Within r²SCAN+D3(BJ), triclinic C₄H₆N₄O₃Se₂ in P1̄ (pressurized to 1 GPa) is found to have a calculated electronic band gap of 3.28 eV. tetragonal Ga₂Ti₂Fe in P4/mbm was studied in GGA-PBEsol, where its volume equals 14.6 A^3/atom. orthorhombic YLaO₃ in Imma (biaxially strained by +2% in the (100) plane) was studied in mBJ, where its calculated min. direct gap equals 4.139 eV. Cd2Zn5Se7 in R3m was studied in GGA-PBEsol, where its hole effective mass (harmonic mean over directions) equals 0.231 m_e.